Formula & Space group & Case & Theory & Result \\
\hline
V₂AsN & P6₃/mmc, No. 194 & - & r2SCAN & volume 11.9 Å³/atom \\
CaCo2ZnGe2 & P-3m1 & - & r2SCAN & reflectance (450 nm) 39 %; reflectance (550 nm) 50 %; reflectance (633 nm) 53 %; reflectance (650 nm) 54 % \\
Zr₅Ge₂Te & I4/mcm, No. 140 & - & r2SCAN & permittivity at 633 nm (ε1) 3.1; permittivity at 633 nm (ε2) 18 \\
L10 PdZn & - & - & r2SCAN & bulk modulus 162 GPa \\
PdPt₆B₃ & P1, No. 1 & - & r2SCAN & unscreened plasma energy of free electrons 3.29 eV; least unscreened plasma energy over polarisations 2.93 eV; lowest plasmon 21.73 eV; plasmonic quality −ε1/ε2 at 633 nm 0.05; sunlight absorbed by an opaque piece 40 %; daylight through a 10 nm film 23 % \\
NaTiSbO₅ & C2/c, No. 15 & - & HSE06 & computed band gap 4.52 eV \\
NaEuAg₂In₄ & Amm2, No. 38 & 151Eu Mössbauer spectroscopy & r2SCAN & isomer shift against EuF3 (Eu) -9.8 mm/s; quadrupole coupling (Eu) 8.95 mm/s; field gradient Vzz (Eu) 7.12 ×10²¹ V/m²; field gradient's asymmetry (Eu) 0.14 \\
Y₄Co₃Ni & Pmm2, No. 25 & - & r2SCAN & formation energy -0.14 eV/atom \\
C₂H₁₀N₂O₆P₂Zn₂ & P2₁/c, No. 14 & - & r2SCAN+rVV10 shifted to the HSE06 gap & refractive index at 589 nm (at 17° from c) 1.59; refractive index at 589 nm (at 46° from a) 1.61; refractive index at 589 nm (along b) 1.61 \\
K₃U₂VTe₆ & C2/m, No. 12 & - & r2SCAN+rVV10 & mean Bader basin volume (K) 22.3 Å³; mean Bader basin volume (U) 23.6 Å³; mean Bader basin volume (V) 14.6 Å³; mean Bader basin volume (Te) 47.1 Å³ \\
Nb₂P & Pmma, No. 51 & - & r2SCAN & shear modulus 115 GPa; Young's modulus 291 GPa; Poisson ratio 0.27; density 7.51 g/cm³; hydrostatic bulk modulus 211 GPa; universal anisotropy index 0.05 \\
V₂FePt & P4/mmm, No. 123 & - & r2SCAN & reflectance (450 nm) 63 %; reflectance (550 nm) 61 %; reflectance (633 nm) 62 %; reflectance (650 nm) 62 % \\